Task: estimate the HSE06 hybrid DFT result for a complex of H in an interstitial position and a Sc-for-Al substitution in AlN (aluminum nitride) (charge 0, spin 1/2, about Cs symmetry, nucleus: N with 4 Al at 1.88 to 1.91 Å, 2.33 Å from the atom with the most spin) (remark: this charge is never the stable one).
Answer: principal component of A(¹⁴N) with the smallest absolute value 4.47 MHz, ¹⁴N principal hyperfine coupling constant (middle by magnitude) 4.53 MHz, largest-magnitude principal component of the nitrogen-14 hyperfine interaction 13.7 MHz and part of the ¹⁴N hyperfine constant a_iso due to core-electron spin polarization -2.76 MHz

Task: estimate the HSE06 hybrid DFT result for a complex of a B vacancy and an O-for-N substitution in zinc-blende BN (charge 0, spin 1, about C3v symmetry, nucleus: N with 4 B at 1.56 to 1.58 Å, 2.46 Å from the atom with the most spin, mean of 3 alike).
Answer: principal component of A(¹⁴N) with the smallest absolute value 1.79 MHz, ¹⁴N principal hyperfine coupling constant (middle by magnitude) 1.82 MHz, largest-magnitude principal component of the nitrogen-14 hyperfine interaction 4.93 MHz and part of the ¹⁴N hyperfine constant a_iso due to core-electron spin polarization -0.93 MHz

Q: What does HSE06 hybrid DFT give for Ir in an interstitial position in GaN (gallium nitride) (charge 0, spin 1/2, about Cs symmetry, nucleus: N with 4 Ga at 1.91 to 2.06 Å and 1 Ir at 2.44 Å, 2.44 Å from the atom with the most spin)?
A: The principal component of A(¹⁴N) with the smallest absolute value is -1.21 MHz, the ¹⁴N principal hyperfine coupling constant (middle by magnitude) is -1.45 MHz, the largest-magnitude principal component of the nitrogen-14 hyperfine interaction is 7.13 MHz and the part of the ¹⁴N hyperfine constant a_iso due to core-electron spin polarization is -2.49 MHz.